First-principles data

baddeleyite-type hafnium oxide, La-vacancy pair (LaHf–VO), at the O site with 3 Hf neighbors (average distance 2.08 Å), spin moment 0 μB in the +1 charge state and 1 μB in the 0 charge state / r²SCAN + one-dimensional multiphonon theory with HSE06 coupling (remark: the host also self-traps holes; other routes probably dominate; such values missed their lab check badly, and real capture can be far faster) / direct NMP hole capture cross section, 300 K, charge state 0: 1.1e-24 cm²
diamond cubic Si (Fd-3m), interstitial N, net spin 1 μB at charge 0 and 0 μB at charge -1, in a metastable form at charge -1 / DD-r²SCAN + one-dimensional multiphonon theory with HSE06 coupling (remark: such values missed their lab check badly, and real capture can be far faster) / direct multiphonon electron capture cross-section at 300 K, charge state 0: 4.6e-14 cm²
wurtzite gallium nitride, Ga-site Ir (IrGa), net magnetization 2 μB (q = 0), 3 μB (q = -1) / r²SCAN + one-dimensional multiphonon theory with HSE06 coupling (remark: from an extrapolated curve; other routes probably dominate; such values missed their lab check badly, and real capture can be far faster) / direct NMP hole capture cross section, 300 K, charge state -1: 3.1e-23 cm²
4H-silicon carbide, Co interstitial defect (Coᵢ), spin magnetic moments of 2 and 1 μB in charge states +1 and 0, respectively, metastable in charge state 0 / HSE06 + one-dimensional multiphonon theory (remark: one charge is never the lowest (negative U); a lower electronic state was found; the carrier changes its orbital on the way; one vibration describes it poorly; such values missed their lab check badly, and real capture can be far faster) / direct NMP hole capture cross section, 300 K, charge state 0: 8e-24 cm² / direct NMP hole capture cross section, 150 K, charge state 0: 2.7e-24 cm² / direct NMP hole capture cross section, 450 K, charge state 0: 2.6e-23 cm² / hole trapping coefficient at 300 K via direct multiphonon emission, trap charge state 0 prior to capture: 7.3e-17 cm³/s / E_a(σ_p) near 300 K, q = 0 before capture: 0.06 eV
beta-Si3N4 (P63/m), interstitial C, net spin 2 μB at charge 0 and 1 μB at charge -1 / DD-r²SCAN + one-dimensional multiphonon theory with HSE06 coupling (remark: other routes probably dominate; near or past the s-wave limit, so it only shows fast capture; such values missed their lab check badly, and real capture can be far faster) / direct NMP hole capture cross section, 300 K, charge state -1: 4e-18 cm²
α-quartz silica (P3₂21, no. 154), Fe interstitial defect (Feᵢ), spin magnetic moments of 3 and 2 μB in charge states -1 and -2, respectively, metastable in charge state -1 / HSE06 + one-dimensional multiphonon theory (remark: a real capture probably passes through an excited state; the repulsion is overstated; such values missed their lab check badly, and real capture can be far faster) / direct multiphonon electron capture cross-section at 300 K, charge state -1: 3e-19 cm² / direct multiphonon electron capture cross-section at 150 K, charge state -1: 1.5e-20 cm² / direct multiphonon electron capture cross-section at 450 K, charge state -1: 1.1e-18 cm² / direct multiphonon electron capture coefficient at 300 K for the defect in charge state -1: 5e-12 cm³/s / E_σ for electron capture near 300 K, initial charge state q = -1: 0.09 eV
IGZO (InGaZnO₄) (P2/m, no. 10), Ga-site Cr (CrGa), cation-ordered cell, M = 2 μB at charge +1, M = 3 μB at charge 0 / HSE06 + one-dimensional multiphonon theory (remark: other routes probably dominate; depends on where the coupling is taken; such values missed their lab check badly, and real capture can be far faster) / direct multiphonon electron capture cross-section at 300 K, charge state +1: 2.2e-17 cm² / direct multiphonon electron capture cross-section at 150 K, charge state +1: 3.9e-17 cm² / direct multiphonon electron capture cross-section at 450 K, charge state +1: 1.5e-17 cm² / direct multiphonon electron capture coefficient at 300 K for the defect in charge state +1: 5e-10 cm³/s / E_σ for electron capture near 300 K, initial charge state q = +1: -0.02 eV
α-Al2O3 (R-3c), Fe on Al's site, net spin 2 μB at charge +1 and 3 μB at charge 0, in a metastable form at charge 0 / r²SCAN + one-dimensional multiphonon theory with HSE06 coupling (remark: a lower electronic state was found; such values missed their lab check badly, and real capture can be far faster) / direct NMP hole capture cross section, 300 K, charge state 0: 7.9e-18 cm²
hexagonal lanthanum oxide, La-site Mn (MnLa), net magnetization 4 μB (q = 0), 5 μB (q = -1) / HSE06 + one-dimensional multiphonon theory (remark: a lower electronic state was found; the carrier changes its orbital on the way; one vibration describes it poorly; the host also self-traps holes; from an extrapolated curve; near or past the s-wave limit, so it only shows fast capture; depends on where the coupling is taken; such values missed their lab check badly, and real capture can be far faster) / direct NMP hole capture cross section, 300 K, charge state -1: 1.5e-13 cm² / direct NMP hole capture cross section, 150 K, charge state -1: 2.3e-13 cm² / direct NMP hole capture cross section, 450 K, charge state -1: 1.3e-13 cm² / hole trapping coefficient at 300 K via direct multiphonon emission, trap charge state -1 prior to capture: 1.2e-06 cm³/s / E_a(σ_p) near 300 K, q = -1 before capture: -0.01 eV
zincblende SiGe, Si-site Pt (PtSi), ordered alloy, total magnetic moment 2 μB for q = 0 and 1 μB for q = -1 / r²SCAN + one-dimensional multiphonon theory with HSE06 coupling (remark: the same atoms are lower as another defect; the spin is unsure; a lower electronic state was found; the carrier changes its orbital on the way; from an extrapolated curve; such values missed their lab check badly, and real capture can be far faster) / direct multiphonon electron capture cross-section at 300 K, charge state 0: 5.5e-16 cm²